{"formula": "gas-phase dissociative ionization e⁻ + Si(OMe)3(OiPr) → Si(OMe)3⁺ + OiPr + 2 e⁻", "xc": "B2GP-PLYP-D3(BJ)//ωB97X-D3(BJ)", "remark": "not checked against measurements", "E_th (thermochemical, 0 K) [eV]": 11.40}
{"formula": "the gas-phase dissociative electron attachment e⁻ + Mo(cod)(CO)3 → Mo(CO)3⁻ + cod", "case": "cod: 1,5-cyclooctadiene", "xc": "PBE0-D3(BJ)//ωB97X-D3(BJ)", "remark": "not checked against measurements", "E_th (thermochemical, 0 K) [eV]": 1.08}
{"formula": "gas-phase dissociative electron attachment e⁻ + Me2CO → CH3CO + CH3⁻", "case": "parent molecule: acetone", "xc": "PBE0-D3(BJ)//ωB97X-D3(BJ)", "remark": "not checked against measurements", "E_th (thermochemical, 0 K) [eV]": 3.60}
{"formula": "gas-phase dissociative electron attachment e⁻ + ReO3(OMe) → ReO2(OMe) + O⁻", "xc": "PBE0-D3(BJ)//ωB97X-D3(BJ)", "remark": "not checked against measurements", "E_th (thermochemical, 0 K) [eV]": 4.51}
{"formula": "the gas-phase dissociative electron attachment e⁻ + BF2Br → BFBr⁻ + F", "xc": "CCSD(T)//ωB97X-D3(BJ)", "remark": "not checked against measurements", "E_th (thermochemical, 0 K) [eV]": 5.46}
{"formula": "dissociative electron attachment to gas-phase CF3OCH3 yielding F⁻ and CH3OCF2", "case": "parent molecule: methyl trifluoromethyl ether", "xc": "PBE0-D3(BJ)//ωB97X-D3(BJ)", "remark": "not checked against measurements", "E_th (thermochemical, 0 K) [eV]": 2.08}
{"formula": "the gas-phase dissociative electron attachment e⁻ + HCOCl → CHCl⁻ + O", "xc": "ωB97M-V//ωB97X-D3(BJ)", "remark": "not checked against measurements", "E_th (thermochemical, 0 K) [eV]": 6.56}
{"formula": "gas-phase dissociative ionization e⁻ + Cu(acac)(CO) → Cu(acac) + CO⁺ + 2 e⁻", "case": "acac: acetylacetonato", "xc": "B2GP-PLYP-D3(BJ)//ωB97X-D3(BJ)", "remark": "not checked against measurements", "E_th (thermochemical, 0 K) [eV]": 15.75}
{"formula": "Cl-atom loss on electron ionization of gaseous TeHCl (products: TeH⁺ + Cl + 2 e⁻)", "xc": "r2SCAN-D4//ωB97X-D3(BJ)", "remark": "not checked against measurements", "E_th (thermochemical, 0 K) [eV]": 11.54}
{"formula": "gas-phase dissociative electron attachment e⁻ + CMe → C + CH3⁻", "xc": "PBE0-D3(BJ)//ωB97X-D3(BJ)", "remark": "not checked against measurements", "E_th (thermochemical, 0 K) [eV]": 3.91}
{"formula": "SiCl2⁻ + C2H4 channel of dissociative attachment to SiCl2(C2H4) in the gas phase", "xc": "ωB97M-V//ωB97X-D3(BJ)", "remark": "not checked against measurements", "E_th (thermochemical, 0 K) [eV]": -0.19}
{"formula": "the gas-phase dissociative ionization e⁻ + CF3NO → CF3N⁺ (rearranged) + O + 2 e⁻", "case": "parent molecule: trifluoronitrosomethane", "xc": "CCSD(T)//ωB97X-D3(BJ)", "E_th (thermochemical, 0 K) [eV]": 16.37}
{"formula": "formation of a rearranged SiF3OSiF2⁺ ion via e⁻ + (SiF3)2O → SiF3OSiF2⁺ + F + 2e⁻ in the gas phase", "case": "parent molecule: hexafluorodisiloxane", "xc": "r2SCAN-D4//ωB97X-D3(BJ)", "remark": "not checked against measurements", "E_th (thermochemical, 0 K) [eV]": 15.28}
{"formula": "the gas-phase dissociative electron attachment e⁻ + ZnEt(OSiMe3) → ZnEt⁻ + OSiMe3", "xc": "ωB97M-V//ωB97X-D3(BJ)", "remark": "not checked against measurements", "E_th (thermochemical, 0 K) [eV]": 3.76}
{"formula": "the gas-phase dissociative electron attachment e⁻ + PO(OMe)2 → P(OMe)2⁻ + O", "xc": "PBE0-D3(BJ)//ωB97X-D3(BJ)", "remark": "not checked against measurements", "E_th (thermochemical, 0 K) [eV]": 4.84}
{"formula": "the gas-phase dissociative electron attachment e⁻ + SnMe2(iPr) → SnMe(iPr)⁻ + CH3", "xc": "r2SCAN-D4//ωB97X-D3(BJ)", "remark": "not checked against measurements", "E_th (thermochemical, 0 K) [eV]": 0.66}